Computed values

Q: What does DFT-r2SCAN give for kyanite-type Al2GeO5 (0 1 0) (top layer Al2O4, then AlGe2O4)?
A: The surface energy is 1.32 J/m2.

Q: What does r2SCAN+rVV10 give for ZrTe5 (0 2 1) (No. 63) (top layer half a plane of Te, then half a plane of Te and Te)?
A: The surface energy is 0.26 J/m2.

Task: estimate the r2SCAN+U result for the (31-1) surface of Sr2Mn2SnO8 (C2/m) (ending in 2 O over Mn).
Answer: surface energy 0.85 J/m2

Q: What does DFT-r2SCAN give for NbCoB2 (1 0 1) (No. 62) (top layer 2 Co, then 2 B)?
A: The surface energy is 3.24 J/m2.

Task: estimate the DFT-r2SCAN result for the (11-20) surface of wurtzite ZnS (P63mc) (ending in ZnS over ZnS).
Answer: surface energy 0.50 J/m2

Q: What does r2SCAN+U give for the (011) surface of CuNi2(PO4)2 (P21/c) (ending in Ni over half a plane of O and O)?
A: The surface energy is 0.72 J/m2.

Q: What does DFT-r2SCAN give for NiCo5S8 (1 1 0) (No. 216) (top layer half a plane of S, then half a plane of Co, half a plane of S and NiCo3S4)?
A: The surface energy is 1.13 J/m2.

Q: What does DFT-r2SCAN give for the (103) surface of CaRh2Si2 (I4/mmm) (ending in Rh over Si)?
A: The surface energy is 1.44 J/m2.

Task: estimate the r2SCAN+rVV10 result for GeS (1 0 3) (No. 51) (top layer S, then Ge, S and Ge).
Answer: surface energy 0.31 J/m2

Task: estimate the r2SCAN+U result for delafossite CoPdO2 (01-12) (No. 166) (top layer O, then CoPd).
Answer: surface energy 1.49 J/m2

Task: estimate the DFT-r2SCAN result for the (010) surface of Ti2MoC3 (Pnma) (ending in Ti2MoC3 over Ti2MoC3).
Answer: surface energy 1.44 J/m2

Q: What does r2SCAN+rVV10 give for AgMgSn2Te4 (0 0 1) (No. 10) (top layer half a plane of MgSn, then Te)?
A: The surface energy is 0.55 J/m2.

Task: estimate the DFT-r2SCAN result for U2N2Se (01-11) (No. 164) (top layer N, then U).
Answer: surface energy 0.83 J/m2

Q: What does DFT-r2SCAN give for Zr2TiC3 (10-10) (No. 164) (top layer C (out of ZrC), then Zr (out of ZrC) and TiC)?
A: The surface energy is 3.27 J/m2.

Q: What does r2SCAN+rVV10 give for In2SnTe (1 0 1) (No. 122) (top layer half a plane of In, then Te)?
A: The surface energy is 0.56 J/m2.

Task: estimate the DFT-r2SCAN result for ZrNb3O6 (21-34) (No. 148) (top layer Zr0.5Nb0.5O2 (out of ZrNb3O6), then Zr0.5Nb2.5O4 (out of ZrNb3O6) and ZrNb3O6).
Answer: surface energy 1.38 J/m2

Q: What does r2SCAN+rVV10 give for spinel Dy2CdS4 (1 1 0) (top layer half a plane of Dy, then S)?
A: The surface energy is 1.09 J/m2.

Task: estimate the DFT-r2SCAN result for MnFeAl2 (0 1 0) (No. 47) (top layer half a plane of Al, then MnFe).
Answer: surface energy 2.25 J/m2

Q: What does DFT-r2SCAN give for Sc4GeS2 (1 3 0) (No. 63) (top layer ScGe, then 2 Sc)?
A: The surface energy is 0.91 J/m2.

Q: What does DFT-r2SCAN give for BaAgP3O9 (0 0 1) (No. 19) (top layer O, then O and BaO)?
A: The surface energy is 0.32 J/m2.

Task: estimate the r2SCAN+rVV10 result for NaCl-type PrAs (1 1 1) (top layer half a plane of Pr, then As).
Answer: surface energy 1.76 J/m2

Task: estimate the DFT-r2SCAN result for UFeSi (0 0 1) (No. 62) (top layer U, then Si).
Answer: surface energy 1.99 J/m2

Task: estimate the DFT-r2SCAN result for perovskite GdScO3 (1 2 1) (top layer O, then 2 O, O and O).
Answer: surface energy 1.36 J/m2

Task: estimate the DFT-r2SCAN result for BaO3 (1 0 0) (No. 41) (top layer O, then BaO).
Answer: surface energy 0.44 J/m2

Q: What does DFT-r2SCAN give for the (110) surface of GdAl (Cmcm) (ending in half a plane of Gd over half a plane of Gd and Al)?
A: The surface energy is 1.33 J/m2.

Task: estimate the DFT-r2SCAN result for the (112) surface of TiIrPtAl (I-4m2) (ending in TiIrPtAl over TiIrPtAl).
Answer: surface energy 1.78 J/m2

Task: estimate the DFT-r2SCAN result for Sr2P6O17 (0 0 1) (No. 4) (top layer O, then PO3 (out of PO4), half a plane of P, O (out of PO4) and Sr).
Answer: surface energy 0.76 J/m2

Task: estimate the DFT-r2SCAN result for PtB (10-10) (No. 164) (top layer PtB, then PtB).
Answer: surface energy 1.63 J/m2

Task: estimate the DFT-r2SCAN result for BiRhO3 (0 1 1) (No. 62) (top layer half a plane of Rh, then O and Bi).
Answer: surface energy 0.88 J/m2

Q: What does DFT-r2SCAN give for the (100) surface of Sr2PtIrO6 (C2/m) (ending in Sr over O)?
A: The surface energy is 1.30 J/m2.

Q: What does DFT-r2SCAN give for the (110) surface of NiPS (P213) (ending in S over Ni2PS)?
A: The surface energy is 0.89 J/m2.

Q: What does DFT-r2SCAN give for the (021) surface of Ca2Ta2O7 (C2/m) (ending in O over O)?
A: The surface energy is 0.88 J/m2.